Computed values

We ran MEAM (force field) on the (10-11) surface of hcp Rh (10.4 Å film) and found that its specific surface energy is 2.7 J m⁻². We ran PET-OMat-S (machine-learned potential) on the (10-10) surface of NiAs-type IrSn (P63/mmc) (3.5 Å film) and found that its specific surface energy is 1.2 J m⁻². When the (11-20) surface of Au3AgIn (P3m1) (6.9 Å film) is calculated with PET-OMAD-S (machine-learned potential), the specific surface energy is 0.9 J m⁻². We ran r2SCAN on the (10-10) surface of Be2GaTi3 (P-3m1) (7.3 Å film) (remark: doubtful: it includes the strain energy of another functional's geometry) and found that its specific surface energy is 2.2 J m⁻². When the (100) surface of GaPb2Sn2 (P2/c) (18.3 Å film) is calculated with PBE (remark: doubtful: it includes the strain energy of another functional's geometry), the specific surface energy is 0.3 J m⁻². When the (010) surface of TaVH (Cm) (6.4 Å film) is calculated with PBEsol, the specific surface energy is 2.9 J m⁻². We ran PBEsol on the (100) surface of Sc4AlN5 (C2/m) (9.0 Å film) and found that its specific surface energy is 3.6 J m⁻². When the (0001) surface of In2O3 (P3121) (7.4 Å film) is calculated with PBE (remark: doubtful: it includes the strain energy of another functional's geometry), the specific surface energy is 1.1 J m⁻². We ran vdW-DF2 on the (10-10) surface of ZrV2N3 (P-3m1) (5.2 Å film) (remark: doubtful: it includes the strain energy of another functional's geometry) and found that its specific surface energy is 1.8 J m⁻². We ran PBE on the (010) surface of NbW2Mo (Cmm2) (9.0 Å film) (remark: doubtful: it includes the strain energy of another functional's geometry) and found that its specific surface energy is 2.9 J m⁻². When the (10-10) surface of Mg2SnS3 (P-3m1) (16.4 Å film) is calculated with WC (remark: doubtful: it includes the strain energy of another functional's geometry), the specific surface energy is 0.9 J m⁻². We ran PBE on the (110) surface of VCoCuAl (P4mm) (3.9 Å film) and found that its specific surface energy is 1.8 J m⁻². We ran r2SCAN on the (10-10) surface of CsCaBr3 (P63/mmc) (13.4 Å film) and found that its specific surface energy is 0.1 J m⁻². We ran PET-MAD-S 1.6 (machine-learned potential) on the (010) surface of ZrTiW2N2 (Amm2) (10.6 Å film) (remark: doubtful: the cells may differ in a second way, such as a distortion that only some of them made, so their differences needn't come from the stated change) and found that its specific surface energy is 2.6 J m⁻². We ran PBE on the (010) surface of TiPdSi2 (Pmc21) (14.3 Å film) (remark: doubtful: it includes the strain energy of another functional's geometry) and found that its specific surface energy is 1.3 J m⁻². When the (110) surface of Sc2PtLi (Fm-3m) (4.7 Å film) is calculated with MACE-MPA-0 (machine-learned potential), the specific surface energy is 1.0 J m⁻².